DD-PBE0 on HSE06 geometries run on Si, lattice vacancy, charge +1, spin 1/2, about D2d symmetry, nucleus: Si with 4 Si at 2.35 to 2.41 Å, 3.95 Å from the atom with the most spin, mean of 4 alike (remark: the ground state is unsure; may not be the lowest state of this charge; not fully relaxed; not the lowest state that a search found) finished: spin density integrated over the atom's Voronoi cell = 0.005 electrons